We ran DFT-PBE on GaAlP2 (R3m) (-3% biaxial strain in the (0001) plane) and found that its lattice parameter a is 3.767 Å, its lattice parameter c is 19.70 Å, its ρ_calc is 3.264 g/cm³, its mean distance to the closest neighbouring atom is 2.288 Å, its shortest P nearest-neighbour distance is 2.218 Å and its longest P bond length in the first coordination shell is 2.360 Å.
We ran DFT-PBEsol on PbSnSeTe (R3m) and found that its lattice parameter a is 4.380 Å, its lattice parameter c is 21.45 Å, its ρ_calc is 7.444 g/cm³, its mean distance to the closest neighbouring atom is 3.046 Å, its shortest Pb nearest-neighbour distance is 3.076 Å and its longest Pb bond length in the first coordination shell is 3.192 Å.
When InGaP2 (P3m1) (-2% uniaxial strain along [1-100]) is calculated with DFT-PBE, the lattice parameter a is 3.999 Å, the lattice parameter c is 19.99 Å, the ρ_calc is 4.378 g/cm³, the mean distance to the closest neighbouring atom is 2.441 Å, the shortest Ga nearest-neighbour distance is 2.375 Å and the longest Ga bond length in the first coordination shell is 2.450 Å.
We ran DFT-PBE on SiGe (P-3m1) and found that its lattice parameter a is 3.951 Å, its lattice parameter c is 6.527 Å, its ρ_calc is 3.790 g/cm³, its mean distance to the closest neighbouring atom is 2.422 Å, its shortest Si nearest-neighbour distance is 2.402 Å and its longest Si bond length in the first coordination shell is 2.442 Å.
We ran DFT-PBE on HfRu2IrO8 (C2/m) and found that its lattice parameter a is 9.274 Å, its unit cell dimension b is 6.286 Å, its lattice parameter c is 4.659 Å, its ρ_calc is 8.571 g/cm³, its mean distance to the closest neighbouring atom is 1.987 Å and its angle β between the conventional lattice vectors a and c is 90.48 degrees.
When MgZnO2 (I41/amd) is calculated with DFT-PBEsol, the lattice parameter a is 4.236 Å, the lattice parameter c is 8.514 Å, the ρ_calc is 5.291 g/cm³, the mean distance to the closest neighbouring atom is 2.101 Å, the shortest Zn nearest-neighbour distance is 2.118 Å and the longest Zn bond length in the first coordination shell is 2.162 Å.
When a 2D form of Hf2ZrS3Se3 (+0.5% uniaxial strain along a shortest lattice vector) is calculated with DFT-PBEsol, the lattice parameter a is 3.682 Å, the unit cell dimension b is 18.99 Å, the mean distance to the closest neighbouring atom is 2.566 Å, the vertical distance between the top and bottom atoms is 3.189 Å, the shortest Hf nearest-neighbour distance is 2.508 Å and the longest Hf bond length in the first coordination shell is 2.669 Å.
We ran DFT-PBEsol on Ga3Al5N8 (Cm) (-1% biaxial strain in the (001) plane) and found that its lattice parameter a is 20.78 Å, its unit cell dimension b is 3.107 Å, its lattice parameter c is 5.460 Å, its ρ_calc is 4.442 g/cm³, its mean distance to the closest neighbouring atom is 1.893 Å and its shortest Al nearest-neighbour distance is 1.881 Å.
We ran DFT-PBEsol on ZrO2 (Fm-3m) (at 16 GPa) and found that its lattice parameter a is 4.960 Å, its ρ_calc is 6.706 g/cm³ and its mean distance to the closest neighbouring atom is 2.148 Å. In experiments on ZrO2 (cubic, Fm-3m) at ambient pressure, the density is 5.89 g/cm³ (single crystal, synthetic gem cubic zirconia). In experiments on ZrO2 (fluorite, Fm-3m) at ambient pressure, a = 5.07 Å.
When LaSc2RuO6 (R3) is calculated with DFT-PBEsol, the lattice parameter a is 5.444 Å, the lattice parameter c is 14.44 Å, the ρ_calc is 5.722 g/cm³, the mean distance to the closest neighbouring atom is 2.061 Å, the shortest Ru nearest-neighbour distance is 2.028 Å and the longest Ru bond length in the first coordination shell is 2.148 Å.
When WMoO6 (Pmm2) (+0.75% uniaxial strain along [001]) is calculated with DFT-PBEsol, the lattice parameter a is 3.762 Å, the unit cell dimension b is 7.479 Å, the lattice parameter c is 3.982 Å, the ρ_calc is 5.569 g/cm³, the mean distance to the closest neighbouring atom is 1.816 Å and the shortest W nearest-neighbour distance is 1.762 Å.
When In6As3SbP2 (P31m) is calculated with DFT-PBEsol, the lattice parameter a is 7.436 Å, the lattice parameter c is 7.054 Å, the ρ_calc is 5.395 g/cm³, the mean distance to the closest neighbouring atom is 2.602 Å, the shortest As nearest-neighbour distance is 2.636 Å and the longest As bond length in the first coordination shell is 2.642 Å.